Simulation summary

The reaction MoF6 → MoF5* + F* at a full inhibitor layer of acetic acid (bound by AcOH + OH* → C2H3O2* + H2O; 3.4 per nm²), less one molecule per cell, on amorphous SiO₂ surface bearing 4.1 OH groups per nm² (1.45 nm² cell) was studied in r2SCAN+rVV10 (remark: not checked against measurements; an unconfirmed saddle; one patch of a glass that a learned potential made; the slab has a lower form), where its transition-state energy referenced to the reactants at infinite separation equals 0.79 eV and its activation barrier relative to the adsorbed state equals 1.20 eV.